DFT results

* Mo₂TiZrSi₂ in P4mm: hybrid DFT (HSE06) lowest optical phonon at the zone centre (negative if imaginary) 133.6 cm⁻¹